{"compound": "HT-clinoenstatite magnesium metasilicate", "method": "AMSET (on r2SCAN's bands)", "mobility of electrons in the photodiode [cm²/(V s)]": 106.1, "mobility of holes in the photodiode [cm²/(V s)]": 3.8}
{"compound": "ilmenite-type sodium bismuthate", "method": "AMSET (on r2SCAN's bands)", "mobility of electrons in the photodiode [cm²/(V s)]": 69.1, "mobility of holes in the photodiode [cm²/(V s)]": 1.1}
{"compound": "ScSbSe3", "space_group": "R3m", "method": "AMSET (on HSE06's bands)", "mobility of electrons in the photodiode [cm²/(V s)]": 31.7, "mobility of holes in the photodiode [cm²/(V s)]": 38.2}
{"compound": "ordered Ba1.5Ca1.5SbN", "space_group": "No. 194", "method": "AMSET (on HSE06's bands)", "mobility of electrons in the photodiode [cm²/(V s)]": 26.3, "mobility of holes in the photodiode [cm²/(V s)]": 56.2}
{"compound": "kesterite Ag2ZnSnTe4", "method": "AMSET (on HSE06's bands)", "mobility of electrons in the photodiode [cm²/(V s)]": 1723.2, "mobility of holes in the photodiode [cm²/(V s)]": 173.8}
{"compound": "CsHg2Br4", "space_group": "P1", "system": "wavelength: 200, thickness: 2000, diameter: 80, bias: 5, gap: HSE06, bands: semilocal", "method": "AMSET (on r2SCAN's bands)", "mobility of electrons in the photodiode [cm²/(V s)]": 5.4, "mobility of holes in the photodiode [cm²/(V s)]": 0.6}
{"compound": "alpha-calcium nitride", "method": "AMSET (on r2SCAN's bands)", "mobility of electrons in the photodiode [cm²/(V s)]": 256.0, "mobility of holes in the photodiode [cm²/(V s)]": 3.8}
{"compound": "Ag2HgSiTe3Se", "space_group": "No. 1", "system": "wavelength: 940, thickness: 600, diameter: 5, bias: 1.2, gap: HSE06, bands: hse06", "method": "AMSET (on HSE06's bands)", "mobility of electrons in the photodiode [cm²/(V s)]": 245.6, "mobility of holes in the photodiode [cm²/(V s)]": 34.6}